First-principles data

Within PET-OMat-S (machine-learned potential), a neutral missing molybdenum atom in MoNb3 (P4/mmm) (supercell size: 32 atoms, chemical potential limit: Mo-rich) is found to have a formation enthalpy of 2.91 eV.

Within DFT-PBEsol, the (110) surface plane of PtSbTm (F-43m) (4.6-Å-thick slab) is found to have a workfunction of 3.38 eV.